Computed values

MoSTe (P-3m1), atomically thin sheet, 1 monolayer by LDA (VWN) -> calculated smallest valence-to-conduction band gap at the same k-point 1.523 eV
Zr3CN2 (P-3m1) by GGA-PBEsol -> cell parameter a 3.255 angstrom, lattice parameter c 7.942 angstrom
PaBr4 (I41/amd), (101) surface plane, t_film = 5.9 Å by HSEsol -> ionisation energy 6.6 eV
TaTiO4 (Cmmm) by RPBE -> magnetization M 0.1 μB per atom
CoCu (P-6m2), (11-20) surface, 7.4 Å film by PW91 -> WF 4.5 eV
tetragonal scheelite KO4I, S replacing I (S_I), 1/4 substitution by optB88-vdW -> total spin magnetic moment of the cell 1 Bohr magnetons, largest local magnetic moment (spin contribution) 0.241 Bohr magnetons
Zr2HfN3 (I4/mmm) by MACE-MPA-0 (machine-learned potential) (remark: without LO-TO splitting) -> ω_max(Γ) 453 cm⁻¹
GeSSe (P3m1) by PBEsol+D3(BJ) -> calculated Eg 0.0 eV
Ca3CO (Pm-3m) by GGA-PBE -> GH 50.88 GPa, Young's modulus E in the Hill approximation 120.7 GPa, C11 158.7 GPa, C12 16.59 GPa, C44 40.59 GPa, Voigt-Reuss-Hill Poisson ratio ν_VRH 0.186
ZrO2, (010)-oriented film, around 10 angstroms thick, outermost oxygen swapped out for selenium by GGA-PBE -> ionisation energy 6.4 eV
Li2GeO3 (Cmc21), (100) surface plane, t_film = 9.6 Å by HSE06@PBE -> EA 2.0 eV
CuSeS (Pca21), (100) surface, 12.0 Å film by PET-OMAD-S (machine-learned potential) -> γ_surf 0.3 J/m2